{"formula": "monoclinic BaRu2O8(110) surface", "sg": "C2/m, monoclinic", "case": "4.7 Å thick", "xc": "PBEsol+DMFT", "calculated band gap Eg [eV]": 0.00}